amorphous InGaZnO4 cooled from the melt at 270 K/ps, O atom (bonded to 2 In, 1 Ga and 1 Zn at 1.89 to 2.28 Å), defect-free quenched configuration #5 by LAK on r2SCAN geometries (remark: such values missed their lab check; a learned potential made the glass) => ¹⁷O quadrupole coupling C_Q (eQV_zz/h) -1.33 MHz
freestanding ZrO2 membrane with (001) faces and 12 cation layers, derived from the tetragonal P42/nmc polymorph, indexed with a = 3.6 Å, b = 3.6 Å, c = 5.2 Å, no adsorbates by one-shot HSE06 on r2SCAN+rVV10 orbitals and geometries (remark: not checked against measurements) => surface energy (mean of both faces) 1.3 J m-2, ΔE_tot w.r.t. the bulk P21/c phase 267.3 meV per cation, ΔE_bulk of the parent phase relative to the m-phase (P21/c) 96.6 meV per cation
silylated alpha-cristobalite SiO2 (101) surface, 2.4 O-SiMe3 and 2.4 OH per square nanometer, etch step (*O)Si(CH3)3 + HF(g) → *OH + SiF(CH3)3(g) (HF breaking the last Si-O back bond), 1.63 nm² supercell by transition-state theory on rev-vdW-DF2//r2SCAN+rVV10 (remark: r2SCAN+rVV10 missed its lab check on barriers) => base-10 logarithm of the forward rate per unoccupied site in s⁻¹, from the gas at 1 Torr, 25 °C -11.1, base-10 logarithm of the forward rate per unoccupied site in s⁻¹, from the gas at 1 Torr, 250 °C -5.4, base-10 logarithm of the forward rate per unoccupied site in s⁻¹, from the gas at 1 Torr, 600 °C -2.3, log10 of the rate constant (s⁻¹) from the adsorbed state at 25 °C -9.2, log10 of the rate constant (s⁻¹) from the adsorbed state at 250 °C 0.2, log10 of the rate constant (s⁻¹) from the adsorbed state at 600 °C 5.2
*BHF2 → *BF2 + *H over Mo(321) by harmonic transition-state theory on r2SCAN+rVV10//rev-vdW-DF2 (remark: the same calculation in rev-vdW-DF2 missed its lab check on barriers) => lg(k_fwd/s⁻¹) at 200 °C 12.5, lg(k_fwd/s⁻¹) at 300 °C 12.7, lg(k_fwd/s⁻¹) at 400 °C 12.9, log10(k_rev/s⁻¹) at 300 °C, per site at unit coverages 9.5, log10 of the reaction probability per incident gas molecule at 300 °C 0.0
cubic Al in Fm-3m, no. 225, He interstitial (He_i), in the most stable geometry along its diffusion pathway by DFT-PBEsol (remark: a rival form or path lies close; this method missed its lab check) => V_rel 13.2 Å³
MeOH adsorbed on Si(100)-(2×1), with one OH and one H on each dimer, and every OH on the same side of the row, coverage 0.85 per nm², intact by r2SCAN+rVV10 (remark: not checked against measurements) => energy of adsorption, negative when adsorption is favorable -0.76 eV
H-covered Si(001)-2×1, reaction SiCl2(g) + H* → SiHCl2* (insertion in a surface bond) at a surface Ge atom next to Ge, 2.36 nm² cell by transition-state theory on r2SCAN+rVV10 (remark: not checked against measurements) => log10 of the rate constant in s⁻¹ from the adsorbed state at 800 °C 10.1, log10 of the rate constant in s⁻¹ from the adsorbed state at 1000 °C 10.5
Hacac* → acac* + H* on the Ru(10-15) surface, Hacac: acetylacetone (enol), acac: acetylacetonate by harmonic transition-state theory on RPBE//rev-vdW-DF2 => lg(k_fwd/s⁻¹) at 200 °C 7.2, lg(k_fwd/s⁻¹) at 300 °C 8.2, lg(k_fwd/s⁻¹) at 400 °C 9.0, log10(k_rev/s⁻¹) at 300 °C, per site at unit coverages 1.1, log10 of the reaction probability per incident gas molecule at 300 °C -3.7
Al(Me-amd)Cl adsorbed on Al/Sc-terminated Al3Sc(111), Me-amd: N,N'-dimethylacetamidinate by optB88-vdW//rev-vdW-DF2 (remark: the same calculation in rev-vdW-DF2 missed its lab check) => formation energy with Al(s), CH4(g), NH3(g), HCl(g) and H2(g) as reference species 0.57 eV
*CH3CH2CHC → *CH3CHCHC + *H over Co(0001) by optB88-vdW//rev-vdW-DF2 (remark: not checked against measurements) => reaction energy at infinite separation of the adsorbed species 0.12 eV
cubic TaC in Fm-3m, no. 225, vacancy-mediated migration of Cu, on the C sublattice, in a pair with one C vacancy by optB86b-vdW on r2SCAN geometries (remark: not checked against measurements; activation energies built on it missed their lab check) => activation energy for migration in three dimensions 2.85 eV, E_saddle,max (solute hops) − E_min (solute–vacancy pair) 2.79 eV
hydroxylated (-111) face of monoclinic-phase HfO2 bearing 2.3 terminal and 2.3 bridging OH groups per square nanometer, O atom (bonded to C and Hf; accepting an H bond from O) of intact adsorbed Hf(OMe)4, adsorbate coverage of 0.76 per nm² by r2SCAN ΔSCF on r2SCAN+rVV10 geometries (remark: not checked against measurements; a bond of the surface opens) => O 1s core-electron binding energy shift (ΔCEBE) relative to O bonded to both C and Hf in gas-phase tetramethoxyhafnium -0.88 eV, initial-state part of the O 1s shift (relative to O bonded to C and Hf in gaseous Hf(OMe)4) 0.31 eV, final-state (screening) part of the O 1s shift (relative to O bonded to C and Hf in gaseous Hf(OMe)4) -1.19 eV
dissociation of gaseous Ir(O2CH)3⁻ into Ir(O2CH)2⁻ and O2CH by ωB97M-V//ωB97X-D3(BJ) (remark: not checked against measurements; a ground state's spin is unsure) => ΔE_diss(0 K) 3.84 eV
Ir(acac)3 adsorbed on Si-terminated IrSi(011) (axes b < a < c), acac: acetylacetonate by detailed balance with unit sticking on optB88-vdW//rev-vdW-DF2 (remark: the same calculation in rev-vdW-DF2 missed its lab check on binding energies) => log10 of the rate constant for desorption in s⁻¹ at 200 °C -0.8, log10 of the rate constant for desorption in s⁻¹ at 300 °C 3.0, log10 of the rate constant for desorption in s⁻¹ at 400 °C 5.7
amorphous Si3N4 functionalized with fluorine at 4.3 atoms/nm² and NH at 4.3 groups/nm², reaction HfCp(NMe2)3 → Hf(C5H5)(NMe2)2* + NMe2* (opening one of the surface's Si-N bonds; HfCp(NMe2)3 = (cyclopentadienyl)tris(dimethylamido)hafnium), surface cell area 1.16 nm² by r2SCAN+rVV10 (remark: not checked against measurements; its edge-sharing tetrahedra may be unusually reactive; one patch of a glass that a learned potential made; the slab has a lower form) => reaction energy from the separated reactants to the adsorbed products -1.10 eV
Si–O bond-breaking step in the wet etching of SiO2 (modeled by the Si(OH)3-OSi(OH)3 cluster) by aqueous HF with HCl, explicit solvation by 3 extra waters, 1 molar etchant in preassociated form, associative channel by PBE0-D3(BJ)/SMD//B3LYP-D4 (remark: this method missed its lab check) => ΔG‡(25 °C, largest rise from reactants or any earlier minimum) 49.5 kJ mol⁻¹, log10 of the per-bond transition state theory rate in s⁻¹ at 25 °C with 1 M preformed etchant complex 4.1
Cu_S in free-standing monolayer 2H-WS2 by dielectric-dependent range-separated hybrid r2SCAN => most stable charge state for EF at midgap 0.00 e, upper end of the range of stable charges 1 e, minimum stable defect charge q_min -1 e
interstitial H in amorphous In-Ga-Zn oxide (In:Ga:Zn = 1:1:2), 162-atom sample no. 5 by HSE06 + transition-state theory with r2SCAN prefactors (remark: a learned potential made the glass; the activation energy is too high, to judge by measurements) => defect diffusivity at 100 °C in charge state +1, as log10(D in cm²/s) -18.9, defect diffusivity at 200 °C in charge state +1, as log10(D in cm²/s) -15.2, defect diffusivity at 300 °C in charge state +1, as log10(D in cm²/s) -12.8, defect diffusivity at 400 °C in charge state +1, as log10(D in cm²/s) -11.1
cubic NiAl in Pm-3m, no. 221, vacancy-mediated migration of Ru, on the Ni sublattice, in a pair with one Ni vacancy by RPBE on r2SCAN geometries (remark: not checked against measurements; activation energies built on it missed their lab check) => activation energy for migration in three dimensions 3.19 eV, E_saddle,max (solute hops) − E_min (solute–vacancy pair) 3.19 eV